YCu6O8Cl (Fm-3m): theory against experiment

Lattice constant a: calculated: r²SCAN 9.171 Å | expt.: 9.256 Å (298 K, neutron powder diffraction)